In2Si2O7 (C2/m), +1.5% biaxial strain in the (100) plane
functional: PET-OMat-S (machine-learned potential)
energy relative to the unstrained cell: 3.996 meV/atom
mean in-plane stress, positive in tension: 3.368 GPa